We ran DD-r2SCAN + one-dimensional multiphonon theory with HSE06 coupling on N on O's site next to Sn on Ga's site in InGaZnO4 (P2/m) (with its cations ordered, on the O site with 2 Ga + 2 Zn neighbours at a mean 2.03 Å, net spin 1 μB at charge +1 and 0 μB at charge 0, in a metastable form at charge 0) (remark: other routes probably dominate; depends on where the coupling is taken; such values missed their lab check badly, and real capture can be far faster) and found that its direct multiphonon capture cross-section at 300 K (electron capture at charge +1) is 4.5e-16 cm².
We ran DD-r2SCAN + one-dimensional multiphonon theory with HSE06 coupling on a Si antisite on the C site in 3C-carborundum (total magnetization (μB): 1 for q = +1, 0 for q = 0) (remark: the carrier changes its orbital on the way; other routes probably dominate; such values missed their lab check badly, and real capture can be far faster) and found that its direct multiphonon capture cross-section at 300 K (electron capture at charge +1) is 2.1e-24 cm².
We ran HSE06 + one-dimensional multiphonon theory on a Fe–B defect pair (Fe_Ga–B_Ga) in α-gallium(III) nitride (total magnetization (μB): 5 for q = 0, 4 for q = -1) (remark: other routes probably dominate; such values missed their lab check badly, and real capture can be far faster) and found that its direct multiphonon capture cross-section at 300 K (electron capture at charge 0) is 4e-18 cm², its direct multiphonon capture cross-section at 150 K (electron capture at charge 0) is 5.7e-18 cm², its direct multiphonon capture cross-section at 450 K (electron capture at charge 0) is 3.1e-18 cm², its direct multiphonon capture coefficient at 300 K (electron capture at charge 0) is 1e-10 cm³/s and its activation energy of the capture cross-section near 300 K (electron capture at charge 0) is -0.01 eV.
We ran HSE06 + one-dimensional multiphonon theory on a Mn-on-Mg substitution in magnesia (Fm-3m, No. 225) (total magnetization (μB): 4 for q = +1, 5 for q = 0) (remark: from an extrapolated curve; other routes probably dominate; such values missed their lab check badly, and real capture can be far faster) and found that its direct multiphonon capture cross-section at 300 K (hole capture at charge 0) is 3.9e-21 cm², its direct multiphonon capture cross-section at 150 K (hole capture at charge 0) is 3.9e-21 cm², its direct multiphonon capture cross-section at 450 K (hole capture at charge 0) is 5.5e-21 cm², its direct multiphonon capture coefficient at 300 K (hole capture at charge 0) is 3.1e-14 cm³/s and its activation energy of the capture cross-section near 300 K (hole capture at charge 0) is 0.01 eV.
We ran HSE06 + one-dimensional multiphonon theory on a N-on-O substitution in anatase titania (I41/amd, No. 141) (total spin moment of 2 μB in the +3 charge state and 1 μB in the +2 charge state, with a metastable structure in the +3 charge state) (remark: one charge is never the lowest (negative U); one vibration describes it poorly; other routes probably dominate; depends on where the coupling is taken; such values missed their lab check badly, and real capture can be far faster) and found that its direct multiphonon capture cross-section at 300 K (electron capture at charge +3) is 1.1e-17 cm², its direct multiphonon capture cross-section at 150 K (electron capture at charge +3) is 1.1e-17 cm², its direct multiphonon capture cross-section at 450 K (electron capture at charge +3) is 1.3e-17 cm², its direct multiphonon capture coefficient at 300 K (electron capture at charge +3) is 1.3e-10 cm³/s and its activation energy of the capture cross-section near 300 K (electron capture at charge +3) is 0.01 eV.
When Pd on Cd's site in zinc-blende CdTe (F-43m) (net spin 3 μB at charge +1 and 2 μB at charge 0) is calculated with HISS + one-dimensional multiphonon theory with HSE06 coupling (remark: near or past the s-wave limit, so it only shows fast capture; such values missed their lab check badly, and real capture can be far faster), the direct multiphonon capture cross-section at 300 K (hole capture at charge 0) is 2.3e-14 cm².
We ran HISS + one-dimensional multiphonon theory with HSE06 coupling on a vacancy–Si defect pair (V_Al–Si_Al) in wurtzite aluminium nitride (total spin moment of 1 μB in the -1 charge state and 0 μB in the -2 charge state, with a metastable structure in the -1 charge state) (remark: from an extrapolated curve; other routes probably dominate; such values missed their lab check badly, and real capture can be far faster) and found that its direct multiphonon capture cross-section at 300 K (hole capture at charge -2) is 6.4e-22 cm².
When a Cr-on-Si substitution in disilicon dinitride oxide (Cmc21, No. 36) (total magnetization (μB): 2 for q = 0, 3 for q = -1) is calculated with DD-r2SCAN + one-dimensional multiphonon theory with HSE06 coupling (remark: from an extrapolated curve; other routes probably dominate; such values missed their lab check badly, and real capture can be far faster), the direct multiphonon capture cross-section at 300 K (hole capture at charge -1) is 4.8e-24 cm².
When a vacancy–Zr defect pair (V_Ga–Zr_Ga) in monoclinic gallia (on Ga bonded to 4 O at 1.84 Å on average and Ga bonded to 4 O at 1.84 Å on average, magnetization 1 μB per cell at charge +1 and 2 μB per cell at charge 0, not the lowest-energy form at charge +1) is calculated with HSE06 + one-dimensional multiphonon theory (remark: it has rearranged away from the named sites; one charge is never the lowest (negative U); may be a broken-symmetry spin state; the host also self-traps holes; its two charges lie on unlike sites; from an extrapolated curve; such values missed their lab check badly, and real capture can be far faster), the direct multiphonon capture cross-section at 300 K (hole capture at charge 0) is 1.1e-16 cm², the direct multiphonon capture cross-section at 150 K (hole capture at charge 0) is 2.3e-17 cm², the direct multiphonon capture cross-section at 450 K (hole capture at charge 0) is 2.6e-16 cm², the direct multiphonon capture coefficient at 300 K (hole capture at charge 0) is 6.6e-10 cm³/s and the activation energy of the capture cross-section near 300 K (hole capture at charge 0) is 0.06 eV.
We ran HISS + one-dimensional multiphonon theory with HSE06 coupling on a S antisite on the Zn site in sphalerite (zinc(II) sulfide) (total magnetization (μB): 1 for q = +1, 0 for q = 0) (remark: the carrier changes its orbital on the way; from an extrapolated curve; such values missed their lab check badly, and real capture can be far faster) and found that its direct multiphonon capture cross-section at 300 K (hole capture at charge 0) is 5.1e-15 cm².
We ran r2SCAN + one-dimensional multiphonon theory with HSE06 coupling on a C–C defect pair (C_Si–C_Si) in diamond cubic elemental silicon (Fd-3m, No. 227) (total magnetization (μB): 1 for q = -1, 0 for q = -2) (remark: the pair isn't bound at some charges; such values missed their lab check badly, and real capture can be far faster) and found that its direct multiphonon capture cross-section at 300 K (electron capture at charge -1) is 4.7e-17 cm².
When Cu on Ti's site in tetragonal SrTiO3 (I4/mcm) (net spin 1 μB at charge +2 and 0 μB at charge +1) is calculated with DD-r2SCAN + one-dimensional multiphonon theory with HSE06 coupling (remark: a lower electronic state was found; depends on the cell's size; may include a distortion of the host itself; other routes probably dominate; such values missed their lab check badly, and real capture can be far faster), the direct multiphonon capture cross-section at 300 K (electron capture at charge +2) is 9e-20 cm².
When a Lu–In defect pair (Lu_Hf–In_Hf) in monoclinic hafnium dioxide (P21/c, No. 14) (total spin moment of 1 μB in the -1 charge state and 0 μB in the -2 charge state, with a metastable structure in the -2 charge state) is calculated with HSE06 + one-dimensional multiphonon theory (remark: one charge is never the lowest (negative U); the pair isn't bound at some charges; the host also self-traps holes; from an extrapolated curve; near or past the s-wave limit, so it only shows fast capture; such values missed their lab check badly, and real capture can be far faster), the direct multiphonon capture cross-section at 300 K (hole capture at charge -2) is 3.7e-12 cm², the direct multiphonon capture cross-section at 150 K (hole capture at charge -2) is 8.4e-12 cm², the direct multiphonon capture cross-section at 450 K (hole capture at charge -2) is 2.2e-12 cm², the direct multiphonon capture coefficient at 300 K (hole capture at charge -2) is 2.5e-05 cm³/s and the activation energy of the capture cross-section near 300 K (hole capture at charge -2) is -0.03 eV.
When a Se-on-O substitution in bixbyite indium sesquioxide (Ia-3, No. 206) (total magnetization (μB): 0 for q = +6, 1 for q = +5) is calculated with DD-r2SCAN + one-dimensional multiphonon theory with HSE06 coupling (remark: it has rearranged away from the named sites; one charge is never the lowest (negative U); an unsure charge correction; one vibration describes it poorly; from an extrapolated curve; near or past the s-wave limit, so it only shows fast capture; such values missed their lab check badly, and real capture can be far faster), the direct multiphonon capture cross-section at 300 K (electron capture at charge +6) is 6.6e-13 cm².
We ran r2SCAN + one-dimensional multiphonon theory with HSE06 coupling on a vacancy–F defect pair (V_Zn–F_O) in wurtzite zinc(II) oxide (P63mc, No. 186) (total magnetization (μB): 1 for q = 0, 0 for q = -1) (remark: near or past the s-wave limit, so it only shows fast capture; such values missed their lab check badly, and real capture can be far faster) and found that its direct multiphonon capture cross-section at 300 K (hole capture at charge -1) is 2.1e-13 cm².
We ran HISS + one-dimensional multiphonon theory with HSE06 coupling on Sn on Zr's site in monoclinic ZrO2 (P21/c) (net spin 1 μB at charge +1 and 0 μB at charge 0) (remark: the host also self-traps holes; from an extrapolated curve; near or past the s-wave limit, so it only shows fast capture; such values missed their lab check badly, and real capture can be far faster) and found that its direct multiphonon capture cross-section at 300 K (hole capture at charge 0) is 1.7e-14 cm².